[HSEsol] TiPdAu (I4mm): incompressibility = 197 GPa
[vdW-DF3-opt1] CaIrRuGe2 (I-4m2): density of states within about 0.2 eV of the Fermi energy = 0.488 states/eV per atom